DFT results

We ran DFT (r2SCAN) on Cu self-diffusion along the Σ3 (111)[1-10] symmetric tilt grain boundary in fcc Cu (remark: this method missed its lab check) and found that its E_m^vac along [1-10] for Cu is 0.77 eV, its E_m^vac along [11-2] for Cu is 0.77 eV, its copper self-interstitial migration barrier, [1-10] direction is 0.11 eV and its copper self-interstitial migration barrier, [11-2] direction is 0.11 eV.